According to LAK on r2SCAN geometries, an O atom (bonded to 2 Ga and 1 Zn; 3.67 Å from the defect) at an O vacancy (charge 0; the missing O was bonded to 1 In, 1 Ga and 1 Zn; nearest metals Ga at 1.6 Å, Zn at 1.6 Å, In at 2.0 Å, In at 3.5 Å and Ga at 3.6 Å) in amorphous multicomponent oxide with In, Ga and Zn cations in a mole ratio of 2:1:2 (remark: such values missed their lab check; a learned potential made the glass) has a ¹⁷O quadrupolar coupling constant C_Q of 4.12 MHz. According to HSE06 on r2SCAN geometries, an O atom (bonded to 1 In and 3 Zn; 3.99 Å from the defect) at an O vacancy holding one H (charge -1; as H on metal; the missing O was bonded to 3 In and 1 Zn; nearest metals In at 1.7 Å, Zn at 2.0 Å, Zn at 2.2 Å, Zn at 2.7 Å and Zn at 3.0 Å) in amorphous indium-zinc oxide (1:3 In:Zn) (remark: such values missed their lab check; a learned potential made the glass; it may ionize in a larger cell; metals trap two of the electrons, and in HSE06 such forms are almost never as stable as charge +1; the sign means little, as η is near 1) has a ¹⁷O quadrupolar coupling constant C_Q of -1.33 MHz. According to DFT-r2SCAN, an O atom (bonded to 2 In and 1 Ga at 1.89 to 2.20 Å) in amorphous InGaZnO4 with a low mass density of 5.53 g cm⁻³ (undefected host, quenched structure no. 1) (remark: such values missed their lab check; a learned potential made the glass) has a ¹⁷O quadrupolar coupling constant C_Q of 5.22 MHz and a η (EFG) of 0.25. At the DFT-r2SCAN level, an O atom (bonded to 3 Ga; 3.81 Å from the defect) at an O vacancy holding two H (charge 0; as two H on metals; the missing O was bonded to 1 In, 2 Ga and 1 Zn; nearest metals Zn at 1.9 Å, Ga at 2.0 Å, In at 2.2 Å, Ga at 3.0 Å and Ga at 3.2 Å) in amorphous multicomponent oxide with In, Ga and Zn cations in a mole ratio of 1:2:1 (remark: such values missed their lab check; a learned potential made the glass; includes a lasting rearrangement of the glass) shows a ¹⁷O quadrupolar coupling constant C_Q of 5.20 MHz and a η (EFG) of 0.22. At the HSE06 on r2SCAN geometries level, an O atom (bonded to 1 In, 1 Ga and 1 Zn; 2.86 Å from the defect) at interstitial H (charge +1; as a hydroxyl; nearest metals Ga at 2.5 Å, Zn at 2.6 Å, Zn at 2.6 Å, Ga at 2.7 Å and In at 2.7 Å) in amorphous multicomponent oxide with In, Ga and Zn cations in a mole ratio of 1:1:2 (remark: such values missed their lab check; a learned potential made the glass) shows a ¹⁷O quadrupolar coupling constant C_Q of -3.14 MHz. According to HSE06 on r2SCAN geometries, an O atom (bonded to 1 In and 2 Ga at 1.81 to 2.15 Å) in amorphous indium-gallium oxide (1:2 In:Ga) (undefected host, quenched structure no. 1) (remark: such values missed their lab check; a learned potential made the glass) has a ¹⁷O quadrupolar coupling constant C_Q of 5.60 MHz. According to LAK on r2SCAN geometries, an O atom (bonded to 3 In and 1 Ga; 3.58 Å from the defect) at interstitial H (charge -1; as a hydroxyl; nearest metals Ga at 2.4 Å, In at 2.6 Å, In at 2.6 Å, Ga at 2.8 Å and In at 2.9 Å) in amorphous indium-gallium oxide (2:1 In:Ga) (remark: such values missed their lab check; a learned potential made the glass; metals trap two of the electrons, and in HSE06 such forms are almost never as stable as charge +1) has a ¹⁷O quadrupolar coupling constant C_Q of -2.68 MHz. At the LAK on r2SCAN geometries level, an O atom (bonded to 3 In and 1 Zn; to 2 In and 1 Zn without the defect; 3.70 Å from the defect) at an O vacancy holding one H (charge +1; as H on metal; the missing O was bonded to 3 In and 1 Zn; nearest metals Zn at 1.7 Å, In at 2.2 Å, In at 2.5 Å, In at 2.6 Å and In at 3.4 Å) in amorphous multicomponent oxide with In, Ga and Zn cations in a mole ratio of 3:1:2 (remark: such values missed their lab check; a learned potential made the glass; includes a lasting rearrangement of the glass) shows a ¹⁷O quadrupolar coupling constant C_Q of 2.24 MHz. At the LAK on r2SCAN geometries level, an O atom (bonded to 2 In and 2 Zn; 2.99 Å from the defect) at an O vacancy (charge +2; the missing O was bonded to 1 In, 1 Ga and 2 Zn; nearest metals Ga at 2.0 Å, Zn at 2.1 Å, Zn at 2.6 Å, In at 2.7 Å and Zn at 3.2 Å) in amorphous multicomponent oxide with In, Ga and Zn cations in a mole ratio of 1:1:4 (remark: such values missed their lab check; a learned potential made the glass; includes a lasting rearrangement of the glass) shows a ¹⁷O quadrupolar coupling constant C_Q of 3.67 MHz. According to DFT-r2SCAN, an O atom (bonded to 3 Ga; 3.87 Å from the defect) at interstitial H (charge +1; as a hydroxyl; nearest metals In at 2.4 Å, Ga at 2.5 Å, In at 2.6 Å, Ga at 3.0 Å and Ga at 3.4 Å) in amorphous indium-gallium oxide (1:5 In:Ga) (remark: such values missed their lab check; a learned potential made the glass) has a ¹⁷O quadrupolar coupling constant C_Q of 6.10 MHz and a η (EFG) of 0.33. According to HSE06 on r2SCAN geometries, an O atom (bonded to 2 In and 1 Ga; 2.52 Å from the defect) at interstitial H (charge +1; as a hydroxyl; nearest metals Ga at 2.4 Å, Zn at 2.8 Å, In at 2.8 Å, In at 3.4 Å and In at 3.5 Å) in amorphous In-Ga-Zn oxide (In:Ga:Zn = 2:3:1) (remark: such values missed their lab check; a learned potential made the glass) has a ¹⁷O quadrupolar coupling constant C_Q of 3.85 MHz. According to HSE06 on r2SCAN geometries, an O atom (bonded to 3 Ga; 3.25 Å from the defect) at an O vacancy (charge 0; the missing O was bonded to 3 Ga; nearest metals Ga at 1.7 Å, Ga at 1.9 Å, Ga at 3.1 Å, Ga at 3.2 Å and Ga at 3.7 Å) in glassy Ga2O3 (remark: such values missed their lab check; a learned potential made the glass; includes a lasting rearrangement of the glass) has a ¹⁷O quadrupolar coupling constant C_Q of 4.91 MHz. At the LAK on r2SCAN geometries level, an O atom (bonded to 3 In and 1 Zn; 3.27 Å from the defect) at an O vacancy (charge 0; the missing O was bonded to 2 In and 1 Zn; nearest metals In at 1.7 Å, In at 1.9 Å, Zn at 2.1 Å, In at 3.4 Å and In at 3.5 Å) in amorphous multicomponent oxide with In, Ga and Zn cations in a mole ratio of 10:1:1 (remark: such values missed their lab check; a learned potential made the glass; it may ionize in a larger cell) shows a ¹⁷O quadrupolar coupling constant C_Q of 1.83 MHz. At the HSE06 on r2SCAN geometries level, an O atom (bonded to 2 In and 1 Ga at 1.82 to 2.13 Å) in amorphous multicomponent oxide with In, Ga and Zn cations in a mole ratio of 4:2:3 (undefected host, quenched structure no. 1) (remark: such values missed their lab check; a learned potential made the glass) shows a ¹⁷O quadrupolar coupling constant C_Q of 5.16 MHz. According to HSE06 on r2SCAN geometries, an O atom (bonded to 2 In and 1 Ga at 1.92 to 2.24 Å) in amorphous indium-gallium oxide (3:1 In:Ga) (undefected host, quenched structure no. 3) (remark: such values missed their lab check; a learned potential made the glass) has a ¹⁷O quadrupolar coupling constant C_Q of 2.90 MHz. According to DFT-r2SCAN, an O atom (bonded to 1 In and 2 Ga; 2.90 Å from the defect) at an O vacancy (charge 0; the missing O was bonded to 2 In and 1 Ga; nearest metals Ga at 1.7 Å, In at 1.9 Å, In at 2.0 Å, Ga at 3.7 Å and In at 3.7 Å) in amorphous indium-gallium oxide (1:1 In:Ga) (remark: such values missed their lab check; a learned potential made the glass; the structure isn't a minimum in HSE06) has a ¹⁷O quadrupolar coupling constant C_Q of 5.73 MHz and a η (EFG) of 0.06. At the DFT-r2SCAN level, an O atom (bonded to 3 In; 1.69 Å from the defect) at interstitial H (charge -1; as a hydroxyl; nearest metals In at 2.2 Å, In at 2.4 Å, In at 2.5 Å, In at 3.0 Å and In at 3.4 Å) in glassy In2O3 (remark: such values missed their lab check; a learned potential made the glass; it may ionize in a larger cell; metals trap two of the electrons, and in HSE06 such forms are almost never as stable as charge +1) shows a ¹⁷O quadrupolar coupling constant C_Q of 5.63 MHz and a η (EFG) of 0.50. At the LAK on r2SCAN geometries level, an O atom (bonded to 4 Zn at 1.94 to 2.06 Å) in amorphous gallium-zinc oxide (1:2 Ga:Zn) (undefected host, quenched structure no. 2) (remark: such values missed their lab check; a learned potential made the glass) shows a ¹⁷O quadrupolar coupling constant C_Q of -2.19 MHz. At the DFT-r2SCAN level, an O atom (bonded to 1 Ga and 2 Zn; 1.62 Å from the defect) at interstitial H (charge +1; as a hydroxyl; nearest metals Ga at 2.5 Å, Zn at 2.6 Å, Zn at 2.6 Å, Zn at 2.7 Å and Zn at 2.7 Å) in amorphous multicomponent oxide with In, Ga and Zn cations in a mole ratio of 1:3:2 (remark: such values missed their lab check; a learned potential made the glass) shows a ¹⁷O quadrupolar coupling constant C_Q of 3.15 MHz and a η (EFG) of 0.81. According to LAK on r2SCAN geometries, an O atom (bonded to 4 In; 2.90 Å from the defect) at interstitial H (charge -1; as H on metal; nearest metals In at 1.9 Å, In at 1.9 Å, In at 2.8 Å, Zn at 3.0 Å and Zn at 3.2 Å) in amorphous multicomponent oxide with In, Ga and Zn cations in a mole ratio of 5:1:6 (remark: such values missed their lab check; a learned potential made the glass; usually not the lowest form at this charge) has a ¹⁷O quadrupolar coupling constant C_Q of 2.25 MHz. According to LAK on r2SCAN geometries, an O atom (bonded to 3 In and 1 Zn; 3.07 Å from the defect) at an O vacancy holding one H (charge -1; as H on metal; the missing O was bonded to 3 In and 1 Ga; nearest metals In at 1.6 Å, In at 1.7 Å, In at 2.5 Å, In at 3.3 Å and In at 3.4 Å) in amorphous multicomponent oxide with In, Ga and Zn cations in a mole ratio of 4:1:1 (remark: such values missed their lab check; a learned potential made the glass; it may ionize in a larger cell; metals trap two of the electrons, and in HSE06 such forms are almost never as stable as charge +1) has a ¹⁷O quadrupolar coupling constant C_Q of 3.29 MHz. At the LAK on r2SCAN geometries level, an O atom (bonded to 2 In and 1 Ga at 1.84 to 2.23 Å) in amorphous multicomponent oxide with In, Ga and Zn cations in a mole ratio of 3:1:1 (undefected host, quenched structure no. 3) (remark: such values missed their lab check; a learned potential made the glass) shows a ¹⁷O quadrupolar coupling constant C_Q of 5.48 MHz. At the LAK on r2SCAN geometries level, an O atom (bonded to 1 In, 1 Ga and 2 Zn; 3.18 Å from the defect) at an O vacancy (charge 0; the missing O was bonded to 2 In and 2 Zn; nearest metals In at 1.4 Å, Zn at 1.8 Å, Zn at 2.6 Å, In at 2.6 Å and Zn at 3.1 Å) in amorphous multicomponent oxide with In, Ga and Zn cations in a mole ratio of 5:1:3 (remark: such values missed their lab check; a learned potential made the glass) shows a ¹⁷O quadrupolar coupling constant C_Q of 2.45 MHz. At the DFT-r2SCAN level, an O atom (bonded to 3 In and 1 Zn; 3.94 Å from the defect) at an O vacancy (charge +2; the missing O was bonded to 2 In and 2 Zn; nearest metals Zn at 2.3 Å, In at 2.5 Å, In at 2.7 Å, Zn at 3.1 Å and Zn at 3.2 Å) in amorphous indium-zinc oxide (1:1 In:Zn) (remark: such values missed their lab check; a learned potential made the glass) shows a ¹⁷O quadrupolar coupling constant C_Q of 3.01 MHz and a η (EFG) of 0.89. At the LAK on r2SCAN geometries level, an O atom (neighbours Ga at 1.88 Å (which has 5 O), Zn at 2.02 Å (5 O), In at 2.21 Å (6 O), In at 2.38 Å (4 O); 3.44 Å from the defect) at an O vacancy (charge 0; the missing O was bonded to 1 In, 1 Ga and 2 Zn; nearest metals Zn at 1.7 Å, In at 1.7 Å, Ga at 2.0 Å, Zn at 2.4 Å and Zn at 3.5 Å) in amorphous In-Ga-Zn oxide (In:Ga:Zn = 2:1:3) (remark: such values missed their lab check; a learned potential made the glass; it may ionize in a larger cell; includes a lasting rearrangement of the glass) shows a ¹⁷O quadrupolar coupling constant C_Q of -3.20 MHz and a η (EFG) of 0.53. At the DFT-r2SCAN level, an O atom (bonded to 3 Ga at 1.83 to 1.95 Å) in amorphous gallium-zinc oxide (5:1 Ga:Zn) (undefected host, quenched structure no. 2) (remark: such values missed their lab check; a learned potential made the glass) shows a ¹⁷O quadrupolar coupling constant C_Q of 4.41 MHz and a η (EFG) of 0.48. At the DFT-r2SCAN level, an O atom (bonded to 1 Ga and 3 Zn; 3.15 Å from the defect) at interstitial H (charge -1; as a hydroxyl; nearest metals Zn at 2.5 Å, Zn at 2.5 Å, Zn at 2.6 Å, Zn at 2.8 Å and Zn at 3.0 Å) in amorphous multicomponent oxide with In, Ga and Zn cations in a mole ratio of 1:3:6 (remark: such values missed their lab check; a learned potential made the glass; it may ionize in a larger cell; metals trap two of the electrons, and in HSE06 such forms are almost never as stable as charge +1; the sign means little, as η is near 1) shows a ¹⁷O quadrupolar coupling constant C_Q of 2.74 MHz and a η (EFG) of 0.93. According to HSE06 on r2SCAN geometries, an O atom (bonded to 2 In, 1 Ga and 1 Zn; 3.15 Å from the defect) at interstitial H (charge -1; as a hydroxyl; nearest metals Zn at 2.5 Å, In at 2.7 Å, In at 2.8 Å, Ga at 2.9 Å and Zn at 2.9 Å) in amorphous multicomponent oxide with In, Ga and Zn cations in a mole ratio of 2:2:1 (remark: such values missed their lab check; a learned potential made the glass; it may ionize in a larger cell; metals trap two of the electrons, and in HSE06 such forms are almost never as stable as charge +1; includes a lasting rearrangement of the glass) has a ¹⁷O quadrupolar coupling constant C_Q of 1.15 MHz. According to HSE06 on r2SCAN geometries, an O atom (bonded to 2 In and 2 Zn; 2.88 Å from the defect) at an O vacancy holding one H (charge -1; as H on metal; the missing O was bonded to 3 In; nearest metals In at 2.1 Å, In at 2.1 Å, In at 2.3 Å, In at 3.5 Å and Zn at 3.5 Å) in amorphous indium-zinc oxide (1:5 In:Zn) (remark: such values missed their lab check; a learned potential made the glass; it may ionize in a larger cell; metals trap two of the electrons, and in HSE06 such forms are almost never as stable as charge +1) has a ¹⁷O quadrupolar coupling constant C_Q of -3.04 MHz.